{"formula": "Si: silicon with 1 As and 3 Si added, in charge state +2, structure 98cc52", "xc": "DFT (r2SCAN)", "total energy change from the initial state [eV]": -0.77}